First-principles data

We ran DFT-r2SCAN on YScAlInN4 (space group P2/m) and found that its cell volume per atom is 11.7 Å³/atom.
When TaW2Mo2 (space group R-3m) is calculated with DFT-r2SCAN, the cell volume per atom is 16.2 Å³/atom.